Simulation summary

Calculations on the (110) GaCoRuMn surface (F-43m) (film 4.1 angstroms in thickness) with HISS yield a net magnetic moment of 1.90 μB/atom.

With MS1, we obtain for a (0001)-oriented film of CoIr₄ (around 11 Å thick, {111} surface in the parent cubic setting) a net magnetic moment of 0.40 μB/atom.

With DFT-HSE06, we obtain for the (100) RuCoSrGe₂ surface (I-4m2) (film 4.1 angstroms in thickness) a net magnetic moment of 0.42 μB/atom.

With HSE12s, we obtain for a (10-10) film of Sc3Ga (about 11 Å thick, with Ti for the outermost Sc) a net magnetic moment of 0.87 μB/atom.

With TM, we obtain for the (100) RhIr₂Fe surface (I4/mmm) (film 7.6 angstroms in thickness) a net magnetic moment of 0.88 μB/atom.

Calculations on the (010) Pd₃Co₃Fe surface (Imm2) (film 7.1 angstroms in thickness) with DFT-r2SCAN yield a net magnetic moment of 1.45 μB/atom.

Calculations on the (0001) CoRu₂ surface (P-3m1) (film 18.9 angstroms in thickness) with PBEsol+SOC yield a net magnetic moment of 0.34 μB/atom.

Calculations on Ni₄Co₄Fe (I4/mmm) with DFT (LDA) yield a net magnetic moment of 1.27 μB/atom.

Calculations on Sn₂CoCu₄S₇ (C2) with r²SCANh (remark: not the ground state) yield a net magnetic moment of 0.21 μB/atom.

With DFT-r2SCAN, we obtain for a sheet of MnSeF (P3m1) (3 layers) a net magnetic moment of 1.33 μB/atom.

With DFT-PBEsol, we obtain for double perovskite DyBa₂SbO₆ a net magnetic moment of 0.50 μB/atom.

With DFT-r2SCAN, we obtain for Zn₄CuCoMn₂ (Pmmm) a net magnetic moment of 1.01 μB/atom.